* KAlSe2 (space group I4/mcm, tetragonal): HSE06 calculated minimum direct energy gap 3.970 eV, median of the energy distribution of optical transitions 7.242 eV
* Pd2Cu3Au3 (space group P2/m, monoclinic): MACE-MPA-0 (machine-learned potential) volume 15.3 A^3/atom
* Nb2C (space group P-3m1, trigonal), +2.25% biaxial strain in (10-10), no Poisson relaxation: HSE06 calculated VBM–CBM gap 0.00 eV; vs experiment: unstrained NbC0.5 (alloy, orthorhombic): band gap 0 eV (a metal, no gap)
* IrMn8 (space group I4/mmm), on the lattice of IrNi8: r²SCAN (remark: doubtful: two programs disagree under PBEsol) near-Fermi-level density of states (DOS, window half-width ≈ 0.2 eV) 1.381 states/eV per atom
* Y6Sc2CN (space group P4/mmm, tetragonal): LAK (remark: doubtful: it includes the strain energy of another functional's geometry) formation energy per atom -0.34 eV/atom
* V6CrGe (space group P-3, trigonal): PET-OMat-S (machine-learned potential) volume 13.3 A^3/atom
* Mn4NbGa3 (space group I4/mmm): PBEsol magnetization M 0.70 Bohr magnetons per atom
* Ti2Nb3Ru5 (space group P4/mmm): PET-MAD-S 1.6 (machine-learned potential) (remark: without LO-TO splitting) top zone-centre optical mode 269 cm^-1
* Mn4Ni5 (space group I4/mmm): r²SCAN (remark: not the ground state; doubtful) volume 12.2 A^3/atom
* ZnInSbTe (space group R3m, rhombohedral), fixed ZnInAsTe cell: PBEsol effective mass of electrons 0.08 m₀
* MgCdScN (space group P21/m, monoclinic), Pm configuration, 56% heteroatomic pairs: PBEsol near-Fermi-level density of states (DOS, window half-width ≈ 0.4 eV) 0.572 states/eV per atom, energy relative to the P2/m ordering 3.863 meV per atom
* C18H16S2 (space group P21/c, monoclinic), at a pressure of 1.5 GPa: HSE06+D3(BJ) effective mass of electrons 2.41 m₀